Simulation summary

When the (110) face of Ni2AuCu (space group P4mm) (5.7 Å thick) is calculated with HSEsol (remark: doubtful: it includes the strain energy of another functional's geometry), the specific surface energy is 1.22 J/m^2.
When the (11-20) surface of In2Ga3PSb4 (space group R3m) (6.5 Å film) is calculated with DFT-r2SCAN, the specific surface energy is 0.46 J/m^2.
When the (110) face of MgYPdAu (space group F-43m) (9.6 Å thick) is calculated with PET-OMAD-S (machine-learned potential), the specific surface energy is 0.97 J/m^2.
We ran DFT-PBEsol on the (010) face of Cd2HgZn2S5 (space group Cm) (6.0 Å thick) and found that its specific surface energy is 0.44 J/m^2.
When the (110) face of TiAuAl (space group I4mm) (8.3 Å thick) is calculated with DFT-PBEsol, the specific surface energy is 1.63 J/m^2.
When the (100) face of MgRh2Ni (space group I-4m2) (7.5 Å thick) is calculated with vdW-DF (remark: doubtful: it includes the strain energy of another functional's geometry), the specific surface energy is 1.69 J/m^2.
We ran PET-OMat-S (machine-learned potential) on the (101) face of scheelite-type yttrium vanadate (space group I41/a) (4.6 Å thick) and found that its specific surface energy is 0.56 J/m^2.
We ran PET-OMat-S (machine-learned potential) on the (010) surface of Ge3SSeTe (space group Cm) (7.9 Å film) and found that its specific surface energy is 0.22 J/m^2.
When the (100) face of Au2Cu8Si (space group C2/m) (19.0 Å thick) is calculated with DFT-r2SCAN, the specific surface energy is 1.46 J/m^2.
When the (101) face of rutile molybdenum(IV) oxide (10.4 Å thick) is calculated with DFT-HSE06 (remark: doubtful: it includes the strain energy of another functional's geometry), the specific surface energy is 1.36 J/m^2.
We ran SevenNet-l3i5 (machine-learned potential) on the (100) face of HfNi2Si2 (space group I4/mmm) (5.6 Å thick) and found that its specific surface energy is 1.76 J/m^2.
When the (11-20) face of Ge4S2SeTe (space group R3m) (7.8 Å thick) is calculated with HSEsol (remark: doubtful: it includes the strain energy of another functional's geometry), the specific surface energy is 0.25 J/m^2.
We ran PET-MAD-S 1.6 (machine-learned potential) on the (100) surface of Sr4PbS5 (space group I4/mmm) (8.4 Å film) and found that its specific surface energy is 0.80 J/m^2.
We ran DFT (LDA) on the (110) face of In2HfCl2Br4 (space group C2/m) (11.7 Å thick) (remark: doubtful: it includes the strain energy of another functional's geometry) and found that its specific surface energy is 0.04 J/m^2.
When the (010) surface of Zr2O (space group Pnnm) (8.5 Å film) is calculated with DFT-PBEsol, the specific surface energy is 2.52 J/m^2.
When the (010) face of Ag2AsSe3 (space group Imm2) (12.0 Å thick) is calculated with DFT (LDA) (remark: doubtful: it includes the strain energy of another functional's geometry), the specific surface energy is 0.36 J/m^2.